DFT results

Task: estimate the DFT-LDA result for W2TlInO2Br8 in P-1 (remark: doubtful: it includes the strain energy of another functional's geometry).
Answer: mixing enthalpy with respect to C2/m WTlOBr4 and C2/m WInOBr4 -1.562 meV/atom